{"formula": "zero-bias MIM junction of FE ZrO2(001) (Pca2_1) with W(110) on both sides", "case": "8 cation planes thick, bcc W strained to fit the film, abrupt single-domain model, polarization counted from cubic fluorite, with 1 O removed for each outermost cation at its top interface, polarized toward the top interface, at the interface that the polarization points toward", "xc": "r2SCAN+rVV10", "remark": "not checked against measurements; the film reconstructed here", "areal density of contacts from the film's Zr to the electrode's W [per nm²]": 32.5, "shortest length of contacts from the film's Zr to the electrode's W [Å]": 2.67, "mean length of contacts from the film's Zr to the electrode's W [Å]": 3.26}